Computed values

## IrCu2S4 [No. 74]
r2SCAN meta-GGA results
cell volume per atom: 16.9 A^3/atom

## MgAgGa2 [P4/mmm]
r2SCAN meta-GGA results
cell volume per atom: 17.5 A^3/atom